Computed values

hafnium zirconate [No. 7], H_i-O_i pair, polar orthorhombic phase, Hf and Zr in alternate (001) planes, charge 0, spin 1/2, about C1 symmetry, nucleus: H with 1 O at 0.99 Å and 1 Zr at 2.27 Å, part of the defect, 3.2 Å from the atom with the most spin; DD-PBE0 on HSE06 geometries (remark: this charge is never the stable one); A_iso(¹H) 3.85 MHz; ¹H anisotropic hyperfine constant b (A∥ = a + 2b) 2.25 MHz; Voronoi spin population of the atom 0.003 electrons
zinc-blende GaAs [F-43m], vacancy of Ga next to interstitial H, charge 0, spin 1, about Cs symmetry, nucleus: H with 1 As at 1.51 Å, part of the defect, 2.95 Å from the atom with the most spin; DD-PBE0 on HSE06 geometries (remark: the ground state is unsure); A_iso(¹H) 1.24 MHz; ¹H anisotropic hyperfine constant b (A∥ = a + 2b) 0.62 MHz; Voronoi spin population of the atom 0.034 electrons
alpha-aluminum(III) oxide [No. 167], C_Al-H_i pair, charge -1, spin 1/2, about C1 symmetry, nucleus: H with 1 C at 1.05 Å, part of the defect, 1.05 Å from the atom with the most spin; DD-PBE0 on HSE06 geometries (remark: this charge is never the stable one); A_iso(¹H) -23.9 MHz; ¹H anisotropic hyperfine constant b (A∥ = a + 2b) 20.9 MHz; Voronoi spin population of the atom 0.027 electrons
Si2N2O [Cmc21], vacancy of N next to interstitial H, charge +1, spin 1/2, about C1 symmetry, nucleus: H with 1 Si at 1.55 Å, part of the defect, 2.35 Å from the atom with the most spin; HSE (remark: this charge is never the stable one); A_iso(¹H) 93.4 MHz; ¹H anisotropic hyperfine constant b (A∥ = a + 2b) 21.5 MHz; Voronoi spin population of the atom 0.207 electrons; spin-up minus spin-down s occupation in the atom's PAW sphere 0.024 electrons; PAW-sphere p spin population of the atom 0.011 electrons
monoclinic ZrO2 [P21/c], F on O's site next to interstitial H, charge +1, spin 1/2, on the O site with 3 Zr at a mean 2.09 Å, about C1 symmetry, nucleus: H with 1 O at 0.97 Å and 1 Zr at 2.48 Å, part of the defect, 2.58 Å from the atom with the most spin; r2SCAN on HSE06 geometries (remark: this charge is never the stable one); A_iso(¹H) 27.2 MHz; ¹H anisotropic hyperfine constant b (A∥ = a + 2b) 2.09 MHz; Voronoi spin population of the atom 0.014 electrons
β-trisilicon tetranitride, C_Si-H_i pair, charge 0, spin 1/2, about Cs symmetry, nucleus: H with 1 N at 1.00 Å, part of the defect, 1.88 Å from the atom with the most spin; DD-PBE0 on HSE06 geometries (remark: this charge is never the stable one); A_iso(¹H) 0.53 MHz; ¹H anisotropic hyperfine constant b (A∥ = a + 2b) 8.32 MHz; Voronoi spin population of the atom 0.016 electrons
alpha-quartz silicon(IV) oxide [No. 154], Ga_Si-H_i pair, charge +1, spin 1/2, about C1 symmetry, nucleus: H with 1 O at 0.98 Å, part of the defect, 3.49 Å from the atom with the most spin; PBEsol on HSE06 geometries (remark: HSE06, which gave the structure, may spread the hole too far); A_iso(¹H) 0.18 MHz; ¹H anisotropic hyperfine constant b (A∥ = a + 2b) 0.82 MHz; Voronoi spin population of the atom 0.000 electrons
wurtzite ZnO [P63mc], Cu on Zn's site next to interstitial H, charge +1, spin 1/2, about Cs symmetry, nucleus: H with 1 O at 0.96 Å and 1 Cu at 1.99 Å, part of the defect, 1.99 Å from the atom with the most spin; DD-PBE0 on HSE06 geometries; A_iso(¹H) 0.93 MHz; ¹H anisotropic hyperfine constant b (A∥ = a + 2b) 5.81 MHz; Voronoi spin population of the atom -0.008 electrons
rutile germanium(IV) oxide [No. 136], N_O-H_i pair, charge +1, spin 1/2, about Cs symmetry, nucleus: H with 1 O at 0.99 Å, part of the defect, 2.85 Å from the atom with the most spin; HSE; A_iso(¹H) 0.93 MHz; ¹H anisotropic hyperfine constant b (A∥ = a + 2b) 2.96 MHz; Voronoi spin population of the atom 0.000 electrons
3C-carborundum [No. 216], v_Si-H_i pair, 3C polytype, charge 0, spin 3/2, about C3v symmetry, nucleus: H with 1 C at 1.10 Å, part of the defect, 2.54 Å from the atom with the most spin; PBEsol on HSE06 geometries (remark: a state with opposed spins is lower; not HSE06's ground state); A_iso(¹H) 8.57 MHz; ¹H anisotropic hyperfine constant b (A∥ = a + 2b) 2.61 MHz; Voronoi spin population of the atom 0.094 electrons
m-hafnium(IV) oxide, F_i-H_i pair, charge -1, spin 1/2, about C1 symmetry, nucleus: H with 1 O at 0.97 Å and 1 Hf at 2.42 Å, part of the defect, 2.42 Å from the atom with the most spin; r2SCAN on HSE06 geometries (remark: this charge is never the stable one); A_iso(¹H) 11.1 MHz; ¹H anisotropic hyperfine constant b (A∥ = a + 2b) 1.76 MHz; Voronoi spin population of the atom 0.013 electrons
beta-gallium sesquioxide, Fe_Ga-H_i pair, charge +1, spin 5/2, on the Ga site with 6 O at a mean 2.00 Å, about Cs symmetry, nucleus: H with 1 O at 1.05 Å, part of the defect, 2.49 Å from the atom with the most spin; HSE; A_iso(¹H) -0.19 MHz; ¹H anisotropic hyperfine constant b (A∥ = a + 2b) 4.54 MHz; Voronoi spin population of the atom 0.002 electrons
gallium mononitride, v_N-H_i pair, charge +1, spin 1/2, about Cs symmetry, nucleus: H with 2 Ga at 1.79 Å, part of the defect, 2.5 Å from the atom with the most spin; r2SCAN on HSE06 geometries (remark: this charge is never the stable one); A_iso(¹H) 127 MHz; ¹H anisotropic hyperfine constant b (A∥ = a + 2b) 6.23 MHz; Voronoi spin population of the atom 0.152 electrons
aluminium nitride, v_N-H_i pair, charge +1, spin 1/2, about C1 symmetry, nucleus: H with 2 Al at 1.76 to 1.79 Å, part of the defect, 2.47 Å from the atom with the most spin; PBEsol on HSE06 geometries (remark: this charge is never the stable one); A_iso(¹H) 130 MHz; ¹H anisotropic hyperfine constant b (A∥ = a + 2b) 8.21 MHz; Voronoi spin population of the atom 0.191 electrons
zinc-blende SiGe [F-43m], B on Ge's site next to interstitial H, an ordered alloy, charge -1, spin 1/2, about C3v symmetry, nucleus: H with 1 B at 1.32 Å and 1 Si at 1.75 Å, part of the defect, 1.75 Å from the atom with the most spin; r2SCAN on HSE06 geometries (remark: this charge is never the stable one; probably depends on the cell's size); A_iso(¹H) -34.8 MHz; ¹H anisotropic hyperfine constant b (A∥ = a + 2b) 13.8 MHz; Voronoi spin population of the atom 0.064 electrons
magnesium monoxide, H_i center, charge 0, spin 1/2, about Td symmetry, nucleus: H with 4 Mg at 1.86 to 1.87 Å and 4 O at 1.92 to 1.93 Å, part of the defect and with the most spin; r2SCAN on HSE06 geometries (remark: this charge is never the stable one); A_iso(¹H) 1215 MHz; ¹H anisotropic hyperfine constant b (A∥ = a + 2b) 0.00 MHz; Voronoi spin population of the atom 0.494 electrons